DFT results

* tetragonal Fe₂CoPd₉ in P4/mmm, No. 123, +4.5% shear deformation between [001] and [100]: DFT-PBEsol electronic density of states near the Fermi level (within about 0.4 eV) 1.138 states/eV per atom, DOS spin polarization near E_F -53.15 %, largest local magnetic moment (spin contribution) 3.229 μB, energy relative to the unstrained structure 9.623 meV per atom, τ 4.949 GPa
* tetragonal LiGaSe₂ in P4/nmm, No. 129, Pccm site ordering, fraction of unlike pairs = 0%: MGGAC electronic density of states near the Fermi level (within about 0.4 eV) 0.641 states/eV per atom